First-principles data

Crystal	Space group	System	Method	Remark	E_vac − E_F [eV]
Au1 Pd5(010) slab	Cmmm	11.7 Å thick film	DFT-r2SCAN	-	5.06
PtCu3	Pm-3m	(111) surface, 6.4 Å film	DFT-PBEsol	doubtful	5.18
Al6 Co1 Ni1(11-20) slab	R3m	4.1 Å thick film	DFT-r2SCAN	-	4.19
Al4 Sc1 Y3(110) slab	P4/mmm	9.9 Å thick film	r2SCAN+D3(BJ)-ATM	-	3.22
As2 Hf1 Mg1(11-20) slab	R3m	5.7 Å thick film	DFT-PBEsol	-	4.55
VHfNbC3	P3m1	(11-20) surface, 6.2 Å film	DFT-HSE06	-	3.65
Ni2CuIn2	-	(11-20) film, about 8 Å thick (on the ordered crystal's own axes), with Ag for the outermost In	DFT-HSE06	-	4.31
Sc2TiRu3Si3	Amm2	(010) surface, 5.8 Å film	DFT-PBEsol	-	3.89
Ni1 Pt4(110) slab	I4/m	12.9 Å thick film	DFT-PBEsol	-	5.43
MgSc3Ru2	P4/mmm	(110) surface, 9.1 Å film	DFT (LDA)	-	4.07
Fe1 Nb1 S5	P21/m	2D slab, 1 layer thick	HSEsol	doubtful: this k-mesh is coarse for a metal	5.12
Co1 Cu1 Sn2(10-10) slab	P-3m1	10.3 Å thick film	DFT-r2SCAN	-	4.38
C1 Hf1 Nb1 Sn1(11-20) slab	P-3m1	6.5 Å thick film	DFT-r2SCAN	-	3.73
Ga1 Mg2(10-10) slab	P-62m	13.4 Å thick film	DFT-PBEsol	-	3.88
Ga2 Ni1 V1(110) slab	P4/mmm	7.7 Å thick film	DFT-PBEsol	-	4.51
Co3 Ni3 W2(10-10) slab	R32	5.8 Å thick film	r2SCAN+rVV10	-	4.63